compound & space group & system & method & remark & result \\
\hline
aqueous conversion of [ScCl(H2O)7]²⁺ (square antiprismatic, singlet) to [ScCl(H2O)6]²⁺ (pentagonal bipyramidal, singlet) & - & balanced with H2O(l) & ωB97M-V/SMD//B3LYP-D4 with no outer waters & not checked against measurements & standard Gibbs energy change at 25 °C -8.2 kJ/mol \\
antipolar Pbca Hf$_{0.5}$Zr$_{0.5}$O$_{2}$ co-doped with 6.25% Gd on the cation sublattice and 3.12% F on the anion sublattice & - & unstressed, disorder represented by a single Hf$_{15}$Zr$_{15}$Gd$_{2}$O$_{62}$F$_{2}$ quasirandom cell & HSE06 on r2SCAN+rVV10 geometries & not checked against measurements & energy relative to the polar Pca21 phase -7.3 meV per formula unit \\
isolated Na atom on suspended defect-free single-layer h-BN, strained 2% biaxially in tension & - & adsorbed state, 72-atom supercell of the sheet & HSE06+rVV10 on r2SCAN+rVV10 geometries & - & highest filled level relative to the vacuum (on the atom's side) -3.21 eV; lowest empty level relative to the vacuum (on the atom's side) -1.83 eV \\
cubic CuZn & Pm$\bar{3}$m & slip along [001] on the (110) plane & PBEsol on r2SCAN geometries & not checked against measurements & unstable stacking fault energy (also relaxed sideways) 424 mJ/m² \\
[V(OH)$_{3}$(H$_{2}$O)$_{3}$]⁰(aq) & - & geometry: octahedral, multiplicity: 3 & ωB97M-V/SMD//B3LYP-D4 with no outer waters & - & intrinsic atomic orbital charge on V 1.41 e; mean intrinsic atomic orbital charge per hydroxide ligand -0.60 e; mean intrinsic atomic orbital charge per water ligand 0.13 e; intrinsic atomic orbital charge on the most positive H 0.433 e; spin population on V 2.00 \\
a-InGaZnO (In:Ga:Zn = 1:1:2) & - & O atom (bonded to 1 In and 3 Zn at 1.87 to 2.18 Å), defect-free, melt-quenched sample 1 & HSE06 on r2SCAN geometries & such values missed their lab check; a learned potential made the glass & quadrupole coupling C_Q of ¹⁷O -3.29 MHz \\
amorphous InGaZnO4 (cooled at 270 K/ps) & - & Zn atom (bonded to 4 O; 3.80 Å from the defect) at an O vacancy holding one H (charge -1; as H on metal; the missing O was bonded to 2 In and 1 Ga; nearest metals Zn at 1.7 Å, In at 2.0 Å, In at 2.5 Å, Zn at 3.0 Å and Ga at 3.5 Å) & HSE06 on r2SCAN geometries & such values missed their lab check; a learned potential made the glass; it may ionize in a larger cell; metals trap two of the electrons, and in HSE06 such forms are almost never as stable as charge +1 & quadrupole coupling C_Q of ⁶⁷Zn -13.5 MHz \\
O interstitial in amorphous In-Ga-O (In:Ga = 1:2) & - & site with a peroxo group for q = 0, binding Ga (1.93 Å) and In (2.58 Å) through one O, and two In (2.09, 2.22 Å) through the other & r2SCAN meta-GGA & a learned potential made the glass; not checked against measurements, and a related check on crystals missed; a single hole may be bound too weakly; one site in one model & effective correlation energy U -0.47 eV \\
bare RuAl(110) & - & Cl atom (bonded to Si, and to Ru of the surface) of intact adsorbed SiMe3Cl, coverage 1.00 per nm² & PBEsol ΔSCF on r2SCAN+rVV10 geometries & its lab check passed, but had no case like this; at best metastable, as a reacted form is lower & core-level Cl 2p3/2 binding energy (from the Fermi level, calibrated to one measured line) 199.88 eV \\
hexagonal SiC & P6$_{3}$mc & Si primary knock-on atom (PKA), polytype 4H, site: one of the inequivalent positions, coordination: 4 C, cell: 192 atoms at 0 K, recoil direction: [1 -0.01 -0.99 -0.23], angle to bonded-neighbor direction: 4°, impact parameter: 0.1 Å to C lying 1.9 Å ahead, recoil energy: 20.6 eV, one run & r2SCAN molecular dynamics & - & time of the highest potential energy 39.7 fs; distance of the struck atom from its site (at the highest potential energy) 0.85 Å; closest C-C approach in the cell 1.29 Å; closest C-Si approach in the cell 1.33 Å; closest Si-Si approach in the cell 2.33 Å \\
transition state of the gas-phase ligand exchange Cu(acac)2 + SiH2Cl2 → CuH(acac) + SiHCl2OC(CH3)(CHC(CH3)(O)) & - & doublet path; acac: acetylacetonate & ωB97X-D3(BJ) & - & Si-O distance (forming bond) 1.92 Å; Si-O Mayer bond order (forming bond) 0.65 \\
gaseous Fe(acac)2 & - & acac: acetylacetonato & PBE0-D3(BJ) & - & Fe-O distance (centre to ligand) 1.953 Å; intrinsic atomic orbital charge on the central Fe 1.40 e; Bader charge on the central Fe 1.51 e \\